Mg$_{2}$Al$_{3}$B$_{10}$ (space group P6/mmm, no. 191), Ag at the Mg position, 12.5% Ag-doped by r²SCAN+D4 (remark: doubtful: differences from other cells or methods may come from unequal k-meshes, smearings or other settings) -> density of states N(E) averaged over approximately E$_{F}$ ± 0.4 eV 0.106 states/eV per atom
Y2CoAg (space group P4/mmm) by GGA-PBEsol (remark: doubtful) -> net magnetic moment μ 0.1 μ_B/atom
Y$_{6}$FeSn$_{2}$(10$\bar{1}$0) surface (space group P$\bar{6}$2m, no. 189), d$_{slab}$ = 13.9 Å by PET-OMat-S (machine-learned potential) -> surface formation energy 0.9 J/m^2
manganese gallate(1 1 0) surface (space group C2/m, no. 12), d$_{slab}$ = 11.5 Å by r²SCAN (remark: not the ground state) -> IP 4.5 eV
GaAlNSb (space group Cc, no. 9) by LDA (VWN) -> m$_{e}$* 0.08 mₑ
tetragonal rutile vanadium dioxide, Ga at the vanadium position, substitution level 1/8 by HSE06 -> density of states N(E) averaged over approximately E$_{F}$ ± 0.4 eV 0.038 states/eV per atom, spin polarization ratio near the Fermi energy 99.99 %, total magnetic moment per cell 6 μB, maximum spin magnetic moment on a single atom 1.005 μB
ScNiAlN (space group P4/nmm), (101) surface, 9.4 Å film by HSE06 -> WF 3.7 eV
strontium oxide (space group P4$_{2}$/mnm, no. 136) by HSE06 -> density 3.788 g/cm³, average nearest-neighbour interatomic distance 2.408 angstrom, c-axis lattice parameter 4.068 angstrom, mean interatomic distance between strontium and its 4 nearest neighbouring atoms 2.419 angstrom; vs experiment: SrO (rock salt, Fm-3m): density = 4.99 g/cm³ (300 K, X-ray density)